Calculated properties

crystal & space group & system & theory & result \\
\hline
tetragonal Rb2MgCl2I2 & I4/mmm, No. 139 & (100) surface plane, 7.6 Å film & HISS+SOC & computed lowest direct bandgap 4.190 eV \\
tetragonal zinc aluminum telluride (ZnAl2Te4) & P-42m, No. 111 & In_Zn, 1 in 4 & r2SCAN & net spin magnetic moment per cell 0.926 μ_B; largest on-site spin moment 0.211 μ_B \\
tetragonal Nb2Pt9Au & P4/mmm, No. 123 & neutral Pt_Nb, 24-atom cell & r2SCAN+SOC & density of electronic states g(E) within roughly 0.4 eV on either side of the Fermi level 0.787 states/eV per atom \\
trigonal RbCdInCl6 & P312, No. 149 & - & r2SCAN & ΔHf -1.6 eV atom⁻¹ \\
tetragonal Fe7Ni & I4/mmm, No. 139 & neutral V_Fe (site 1 of 3), 32-atom cell & r2SCAN & avg. 1NN radial relaxation around the defect (+ outward, − inward) -0.090 Å; maximum atomic displacement in the host lattice 0.090 Å \\
orthorhombic La2PdCu3Al4 & C222, No. 21 & Fe_Cu (4-fold site), 1 in 9 & HISS & density of electronic states g(E) within roughly 0.4 eV on either side of the Fermi level 0.488 states/eV per atom; largest on-site spin moment 2.671 μ_B \\
K2UO4 & I4/mmm & - & HISS & computed largest energy gap near the Fermi level 4.875 eV; computed energy gap between occupied and unoccupied states 4.875 eV \\
tetragonal Y2CuAl7 & P4mm, No. 99 & neutral V_Al (site 2 of 5), 30-atom cell & optPBE-vdW & density of electronic states g(E) within roughly 0.4 eV on either side of the Fermi level 0.331 states/eV per atom \\